Simulation summary

Formula & Space group & Case & Method & Remark & Midgap formation energy [eV] \\
\hline
rhombohedral bismuth zinc zirconium oxide Bi$_2$ZnZrO$_6$ & R3 & $\mathrm{Al_{Zr}}$, in the growth regime where the defect forms most readily & r²SCAN with HSE06 band edges & - & -0.07 \\
ferroelectric orthorhombic O$_2$Zr & - & $\mathrm{Ni_{i}}$, in the growth regime where the defect forms most readily & r²SCAN with HSE06 band edges & further charges may be stable & 2.63 \\